{"compound": "Li2SnO3", "space_group": "Cmc21", "method": "GGA-PBEsol", "directionally averaged hole effective mass (harmonic mean) [m_e]": 1.278, "G_Hill [GPa]": 27.76, "E_VRH [GPa]": 72.24, "Hill-averaged Poisson ratio": 0.301, "longitudinal sound speed in the polycrystalline material [km s⁻¹]": 4.829}
{"compound": "CsYIn2BrCl5", "space_group": "P1", "method": "HISS", "directionally averaged hole effective mass (harmonic mean) [m_e]": 2.474, "G_Hill [GPa]": 2.65, "E_VRH [GPa]": 7.08, "highest Γ-point phonon frequency of the simulation cell [cm^-1]": 257.3, "formation energy referenced to the R3 phases of CsYIn₂Cl₆ and CsYIn₂Br₆ [meV per atom]": -3.299, "Hill-averaged Poisson ratio": 0.337}
{"compound": "CuInSiO4", "space_group": "Imma", "method": "PBEsol+D3(BJ)", "remark": "doubtful: the gap is so narrow that the bands may be inverted", "directionally averaged hole effective mass (harmonic mean) [m_e]": 1.120}
{"compound": "ordered Hf₀.₈Ti₀.₂S₁.₂Se₀.₈", "space_group": "P3m1, no. 156", "method": "BEEF-vdW", "remark": "doubtful: the gap is so narrow that the bands may be inverted", "directionally averaged hole effective mass (harmonic mean) [m_e]": 0.174}
{"compound": "ordered Sn₀.₅Ge₀.₂₅Si₀.₂₅O₂", "space_group": "C2/m, no. 12", "method": "BEEF-vdW", "directionally averaged hole effective mass (harmonic mean) [m_e]": 1.514}
{"compound": "potassium thorium tin sulfide K₂ThSnS₄", "space_group": "P2/m, no. 10", "method": "HLE17", "remark": "doubtful", "directionally averaged hole effective mass (harmonic mean) [m_e]": 0.911}
{"compound": "ordered Mg₀.₂₅Cd₀.₅Hg₀.₂₅Se₀.₂₅Te₀.₇₅", "space_group": "Cm, no. 8", "method": "AM05", "directionally averaged hole effective mass (harmonic mean) [m_e]": 0.184, "formation energy referenced to the Cm phases of MgCd₃SeTe₃ and MgHg₃SeTe₃ [meV per atom]": -0.543}
{"compound": "AuBSe2", "space_group": "I-42d", "method": "mBJ", "directionally averaged hole effective mass (harmonic mean) [m_e]": 0.653}
{"compound": "sodium lanthanum bismuth telluride Na₂LaBiTe₄", "space_group": "P2/m, no. 10", "method": "HSE06", "directionally averaged hole effective mass (harmonic mean) [m_e]": 0.383}
{"compound": "ordered K₀.₅Na₀.₅CN", "space_group": "C2/c, no. 15", "method": "GGA-PBEsol", "remark": "doubtful", "directionally averaged hole effective mass (harmonic mean) [m_e]": 3.391}
{"compound": "RbScC₂S₅O", "space_group": "P1, no. 1", "method": "mBEEF", "directionally averaged hole effective mass (harmonic mean) [m_e]": 1.503}
{"compound": "K₂TeO₄", "space_group": "I4/mmm, no. 139", "method": "r²SCAN", "directionally averaged hole effective mass (harmonic mean) [m_e]": 2.207}